Computed values

Q: What does r2SCAN+rVV10 give for C9H18N2O3S in P21, #4?
A: The hole effective mass along the b axis is 6.6 m_0, the m* of holes at 23° from the normal to (100) is 8.0 m_0 and the effective hole mass 9° away from the [10−1] direction is 10 m_0.

Q: What does r2SCAN give for RbYMo2O8 in P-3m1?
A: The energy above the ground-state hull is 28 meV/atom, the E_coh is 5.85 eV atom⁻¹ and the ρ_calc is 3.45 g/cm^3.

Q: What does r2SCAN+rVV10 give for C12H19BO4 in P-1?
A: The energy above the ground-state hull is 144 meV/atom, the E_coh is 4.68 eV atom⁻¹ and the ρ_calc is 1.32 g/cm^3.

Task: estimate the r2SCAN result for MnFe2Ru in F-43m.
Answer: largest sphere-integrated spin magnetic moment 3.39 Bohr magnetons

Task: estimate the r2SCAN result for Ni7AlAs2Te2 in I4/mmm, #139.
Answer: computed bandgap 0.00 eV

Q: What does r2SCAN give for NiRuIr in Imm2?
A: The CIE L* is 90, the CIELAB a* (+ red, − green) is 0.00, the CIELAB yellow-blue coordinate b* is 1 and the metric chroma C*ab is 1.

Q: What does r2SCAN+rVV10 give for Ba4Zn3 in I4/mmm, #139?
A: The unscreened Drude plasma frequency ħω_p is 2.72 eV, the lowest unscreened intraband plasma energy over electric-field directions is 1.94 eV, the lowest-energy plasmon is 7.35 eV, the negative of the ratio of the real to the imaginary part of the permittivity at 633 nm is 0.39, the solar absorptance αs (opaque) is 41 % and the daylight transmission at 10 nm thickness is 37 %.

Q: What does r2SCAN give for V3CrIr4 in Cmmm?
A: The average imaginary part of the interband relative permittivity (800–2500 nm) is 49.

Q: What does r2SCAN give for Eu2TeF2 in I4/mmm, #139?
A: The conduction-band effective mass parallel to the ab plane is 0.45 m_0 and the electron mass parallel to the c-axis is 0.77 m_0.

Task: estimate the r2SCAN shifted to the HSE06 gap result for Tb3SbO7 in Cmcm, #63.
Answer: refractive index n (λ → ∞) 1.93, clamped-ion dielectric permittivity ε(∞) 3.74, real part of the complex refractive index at 589 nm 1.96, optical birefringence (λ → ∞) 0.010, birefringence (λ = 589 nm) 0.010 and Abbe number 45

Q: What does HSE06 give for In2VCl5 in Imm2, #44?
A: The computed bandgap is 2.04 eV.

Q: What does r2SCAN give for Nb12IrAl3 in Pmmm, #47?
A: The NN Nb–Nb separation is 2.47 angstrom, the closest Nb–Al contact distance is 2.86 angstrom and the closest Nb–Ir contact distance is 2.86 angstrom.